- orthorhombic Ta₃VMo₂Si₁₂ (tantalum vanadium molybdenum silicide) in C222, non-spin-polarized: r²SCAN heat of formation -0.4 eV atom⁻¹
- orthorhombic ordered SnTe₀.₅S₀.₅ in Pmn2₁: HSE calculated smallest valence-to-conduction band separation at the same k-point 1.28 eV, crystal density 5.60 g/cm^3, energy relative to the most stable decomposition products 34 meV/atom
- CaFe2O4-type Co₂CaO₄: DD-r²SCANH lowest direct band-to-band transition energy minus band gap in DD-r2SCANH 0.00 eV
- tetragonal YPaO₄ (yttrium protactinium oxide) in I4₁/amd, (111) facet: r²SCAN surface energy 1.1 J/m2
- tetragonal B₂BiAs in P4̄m2: HSE calculated smallest valence-to-conduction band separation at the same k-point 1.29 eV
- LiZrNiIn in F-43m: HSE net spin moment 0.0 Bohr magnetons per atom
- orthorhombic ScTe₃ (scandium telluride) in Cmcm, spin-orbit: if heavy: Eliashberg theory (on r²SCAN's linear response, with PBEsol's spin-orbit correction) T_c (isotropic Migdal–Eliashberg) 0.8 K, superconducting transition temperature from anisotropic Eliashberg theory in r2SCAN, including any correction for spin-orbit coupling 0.9 K, electron-phonon mass enhancement parameter λ 0.50, logarithmic average phonon frequency ω_log in r2SCAN, including any spin-orbit correction 11.0 meV, γ (r2SCAN, with SOC correction if any) 2.66 mJ/(mol K²), intrinsic London penetration depth from r²SCAN, with any correction for spin-orbit coupling 41 nm
- rhombohedral La₂GeTe in R3̄m: r²SCAN+rVV10 crystal density 6.10 g/cm^3, energy relative to the most stable decomposition products -10 meV/atom, atomization energy per atom 5.25 eV atom⁻¹, D(E_F) 0.09 per eV per atom
- orthorhombic Ni₃ZnAlGe₅ (nickel zinc aluminum germanide) in Immm, (110) facet, non-spin-polarized: GGA-PBEsol surface energy 1.1 J/m2
- rhombohedral CuGeAsS in R3m: HSE (remark: without LO-TO splitting) top zone-centre optical mode 406 cm-1
- rhombohedral NbTaO₃F₃(011̄5) in R3m: r²SCAN surface energy 0.8 J/m2
- rhombohedral NbMg₃N₃F in R3m: r²SCAN CIELAB chroma 9, CIE L* 51, CIELAB a* -4, CIELAB yellow-blue coordinate b* -9, planar-surface α_s 77 %, luminous transmittance in daylight (10 nm film) 82 %
- CsRbGa2O4 in Pbca: r²SCAN+rVV10 net spin moment 0.0 Bohr magnetons per atom
- CaNd3Sc4Te8 in R3m: r²SCAN intermediate-to-maximum principal plasma frequency ratio 1, planar-surface α_s 58 %, luminous transmittance in daylight (10 nm film) 66 %, plasmonic figure of merit −ε′/ε″ at 633 nm 0.00, reflectance R at λ = 633 nm 25 %, polarization-dependent reflectance difference (633 nm) 2 points
- KBa3Mn6Ga2As8 in P-3m1: r²SCAN modulus of rigidity 31 GPa, Young modulus 77 GPa
- cubic Ga₄SnS₄ (gallium tin sulfide) in Pa3̄, (110) facet: r²SCAN surface energy 0.7 J/m2